Computed values

| Compound | Space group | Functional | Result | observed |
|---|---|---|---|---|
| orthorhombic AuGeInSe$_{3}$ | #63 | r2SCAN shifted to the HSE06 gap | theoretical onset energy in excess of the band gap E$_{g}$ 0.62 eV; lowest photon energy with direct absorption coefficient α$_{dir}$ ≥ 10 μm⁻¹ 2.06 eV; α$_{dir}$(589 nm) 16 per μm; ideal solar cell efficiency for a 0.5 μm thick absorber with direct absorption only 20.2 % | - |
| monoclinic Gd$_{2}$GeO$_{5}$ | #15 | r2SCAN shifted to the HSE06 gap | RI (long-wavelength limit) 1.86; ε$_{∞}$ 3.46; n at 589 nm 1.89; Δn (long-wavelength limit) 0.022; birefringence value (Δn) at λ = 589 nm 0.023; ν$_{d}$ 47 | Gd2GeO5 (P21/c): refractive index = 1.941 |
| monoclinic As$_{2}$Ba$_{6}$NO | #14 | r2SCAN+rVV10 | modulus of the oxygen nuclear quadrupole coupling e²Qq/h 0.215 MHz; highest NQR transition frequency for O 0.062 MHz; principal EFG component V$_{zz}$ at the N site 0.31 ×10²¹ V/m²; EFG asymmetry (N) 0.41; modulus of the nitrogen nuclear quadrupole coupling e²Qq/h 0.151 MHz; highest NQR transition frequency for N 0.129 MHz | - |
| orthorhombic MgMo$_{3}$O$_{12}$Zr | #33 | r²SCAN | n-type DOS effective mass 6.7 m_e; effective conduction band density of states (300 K) 4.4e+20 cm^-3; CB1–CB2 separation 0.00 eV; m$_{h}$ 11 m_e; density of states effective mass of holes 9.3 m_e; effective DOS N$_{v}$ (T = 300 K) 7.1e+20 cm^-3 | - |